First-principles data

With HSE, we obtain for hexagonal AgZrPd₂ intermetallic in P6₃/mmc a bulk modulus K of 143 GPa.
With r²SCAN, we obtain for hexagonal lutetium titanium nitride LuTi₃N₄ in P6₃/mmc a bulk modulus K of 263 GPa.